| crystal | symmetry | case | theory | remark | formation enthalpy [eV/atom] |
|---|---|---|---|---|---|
| K4LiCuAsBi | Cm | - | DFT (PBEsol) | - | -0.35 |
| Ti2Si5C5Sn2 | R3m, no. 160 | - | DFT (PBEsol) | - | 0.40 |
| GeBiTe3 | P-31m, no. 162 | - | rev-vdW-DF2 | - | -0.14 |
| AlFe8 | I4/mmm, no. 139 | - | optB88-vdW | doubtful: it includes the strain energy of another functional's geometry | -0.08 |
| Cu2MoSe4 | Aem2 | - | PET-OMat-S (machine-learned potential) | doubtful: it includes the strain energy of another functional's geometry | -0.10 |
| WMoBaO6 | P-31m, no. 162 | - | DFT (PBEsol) | - | -2.32 |
| Sc3As2Se | C2/m | C2/m order | HSE06 hybrid DFT | doubtful: it includes the strain energy of another functional's geometry | -1.72 |
| PtCo4Ti | F-43m, no. 216 | - | r2SCAN+rVV10 | doubtful | -0.30 |
| WAu7 | Fm-3m | - | r2SCAN meta-GGA | - | 0.40 |
| SnCr3 | Pm-3n, no. 223 | - | RPA@r2SCAN | - | 0.14 |
| GaAgSeSO8 | C2/m, no. 12 | ordering with C2/m symmetry, 100% of pairs unlike | r2SCAN meta-GGA | - | -1.19 |
| magnesium indium selenide | I-4, no. 82 | - | optPBE-vdW | - | -0.77 |
| AuTi4AsP2 | P-6m2, no. 187 | - | MACE-MPA-0 (machine-learned potential) | - | -0.89 |
| V2Ti3 | R-3m, no. 166 | - | r2SCAN meta-GGA | - | 0.08 |
| C4H6 | C2/m, no. 12 | - | RPA@r2SCAN | - | 0.07 |
| CuCoNb2 | I4/mmm, no. 139 | - | r2SCAN+rVV10 | - | 0.09 |
| AlRuZr4C2 | P-6m2, no. 187 | - | RPA@r2SCAN | - | -0.64 |
| InTlO2 | Ima2, no. 46 | - | MACE-MPA-0 (machine-learned potential) | - | -1.27 |
| MoVSiC3 | P3m1, no. 156 | - | SCAN | - | 0.17 |
| Al2NiRu2 | I4mm, no. 107 | - | r2SCAN meta-GGA | - | -0.46 |
| LiSc2Ni | P4/mmm | - | r2SCAN meta-GGA | - | -0.19 |
| W3CrV8 | C2/m, no. 12 | - | MACE-MPA-0 (machine-learned potential) | - | -0.02 |
| CsKLaBiS4 | P2/m | - | HSE06 hybrid DFT | - | -1.42 |
| InTlNi4Hf4Sb2 | I-4, no. 82 | - | SCAN+rVV10 | doubtful: it includes the strain energy of another functional's geometry | -0.66 |